| Formula | Symmetry | Theory | Atomic volume [Å³ per atom] |
|---|---|---|---|
| tetragonal Ra4Hf3S10 | No. 139 | r2SCAN+rVV10 | 26 |
| tetragonal CrRu3Ga2 | No. 123 | r2SCAN meta-GGA | 13 |
| LaRh2Ga2 | P4/nmm | r2SCAN meta-GGA | 19 |
| tetragonal Pt9CuSb2 | No. 123 | r2SCAN meta-GGA | 16 |
| tetragonal Zr2PdPt3Si4 | No. 115 | r2SCAN meta-GGA | 16 |
| monoclinic Cs3AcPu2S6 | No. 12 | r2SCAN+rVV10 | 32 |
| triclinic KH2ICl8 | No. 2 | r2SCAN+rVV10 | 26 |
| cubic PdCuZnIn | No. 216 | r2SCAN meta-GGA | 15 |
| monoclinic Tl2NpPuS4 | No. 10 | r2SCAN+rVV10 | 27 |
| Dy5Mg24 | I-43m | r2SCAN meta-GGA | 24 |
| trigonal LiSr3In2 | No. 164 | r2SCAN meta-GGA | 34 |
| monoclinic Fe2Al9Si4O24 | No. 12 | r2SCAN+U | 9 |
| cubic Nb6FeRh | No. 200 | r2SCAN meta-GGA | 17 |
| orthorhombic PdAl3 | No. 62 | r2SCAN meta-GGA | 16 |
| tetragonal Sr2MnRh4As3 | No. 115 | r2SCAN meta-GGA | 18 |
| tetragonal LaNiZnSn2 | No. 129 | r2SCAN meta-GGA | 22 |
| tetragonal ordered HgTe0.5Se0.5 | No. 115 | r2SCAN+rVV10 | 32 |
| CmO2 | Fm-3m | r2SCAN meta-GGA | 13 |
| orthorhombic Ag4AuZn | No. 38 | r2SCAN meta-GGA | 17 |
| cubic Co4Zn9 | No. 217 | r2SCAN meta-GGA | 13 |
| orthorhombic RhB (rhodium monoboride) | No. 62 | r2SCAN meta-GGA | 10 |
| trigonal KAgNpBr6 | No. 163 | r2SCAN+rVV10 | 35 |
| orthorhombic K2BaCeBr8 | No. 47 | r2SCAN+rVV10 | 35 |
| ScTiPdPt | F-43m | r2SCAN meta-GGA | 17 |